First-principles data

| formula | symmetry | case | functional | result |
|---|---|---|---|---|
| monoclinic C3HfN3Zr5 | Cm, #8 | -1.2% (001) biaxial strain | r²SCAN | a 12.25 Å; b-axis length 3.189 Å; c lattice constant 7.929 Å; density 8.025 g/cm³; mean nearest-neighbour (NN) spacing 2.276 Å; minimum distance from C to its nearest neighbors 2.265 Å |
| tetragonal CdO3Pb2 | I4/mmm, #139 | - | TASK | electron effective mass m* 0.56 m_0 |
| rhombohedral CuF6Tc | R-3, #148 | +1.5% (0001) biaxial strain | GGA-PBEsol | atomic volume 12.6 Å^3/atom |
| triclinic FeS4W3 | P-1, #2 | - | GGA-PBEsol | atomic volume 16.1 Å^3/atom |